Simulation summary

* Al₂Ti in No. 65, Ti antisite on the Al site, the 4j Al site, with the a axis shorter than b: PBEsol + dilute-defect thermodynamics (remark: not checked against measurements) effective formation energy at low temperature (stoichiometric crystal) 1.29 eV